[DFT-r2SCAN] Re₂SnO₈ in P-3m1, #164: total magnetic moment per atom = 0.00 μB/atom
[DFT-r2SCAN] thorium digermanide in Cmcm, #63: total magnetic moment per atom = 0.00 μB/atom
[r²SCAN+rVV10] ReSn₈Pb₂₇Te₃₆ in Amm2, #38 (remark: the magnetic order is undecided): total magnetic moment per atom = 0.07 μB/atom
[r²SCAN+rVV10] double perovskite barium indium niobate: total magnetic moment per atom = 0.00 μB/atom
[DFT-r2SCAN] Ag16Cu8P8PoS31 in P1: total magnetic moment per atom = 0.00 μB/atom
[DFT-PBEsol] Sc4Sb3Se in Cmmm: total magnetic moment per atom = 0.00 μB/atom
[DFT-HSE06] V₈BaO₁₆ in P-1, #2: total magnetic moment per atom = 0.40 μB/atom
[r²SCAN+rVV10] CuLa in Pnma, #62: total magnetic moment per atom = 0.00 μB/atom